DFT results

At the r²SCAN+rVV10 level, TaSbN2 (space group R-3m) shows a mean atomic volume of 15 Å³ per atom.
At the r²SCAN+DMFT at 600 K with a fixed double counting level, the Ta-Fe-Al compound Ta7Fe17Al8 (space group No. 225) (double counting: fixed, bands: r2scan, kelvin: 600) shows a relative change in ρ at one-tenth of the assumed scattering rate of 15 %, a thermoelectric power factor S²σ of the paramagnetic phase at 600 K from DMFT of 5.5 μW/(cm K²) and an electronic contribution to the thermal conductivity of the paramagnetic phase at 600 K (DMFT) of 0.7 W/m-K.